CaCrMnP2 in I-4m2, -3% biaxial strain in the (100) plane by GGA-PBEsol => magnetic moment 0.59 μB per atom
Th2N2Se in P-3m1, -2% uniaxial strain along [1-100] by HISS+SOC => calculated Eg^dir 2.869 eV
Sr2PtAuN in P4/mmm by DFT-LDA => mean density of states in a window of roughly ±0.2 eV centred on EF 0.379 states/eV per atom
Mg2CdZnTe4 in Pmm2, +1.12% shear strain between [010] and [100] by HSE => calculated Eg^dir 2.371 eV
Si2CSn in Fmm2, +3.6% biaxial strain in the (001) plane, other dimensions held by HSE => calculated Eg^dir 0.290 eV
Ca2GeAl in Cmcm by GGA-PBEsol => calculated band gap 0.00 eV
TaZrMo4 in F-43m by MACE-MPA-0 (machine-learned potential) => formation enthalpy -0.06 eV atom⁻¹
Bi2TaNbO8 in P2 by r²SCAN (remark: without LO-TO splitting) => top zone-centre optical mode 757 cm⁻¹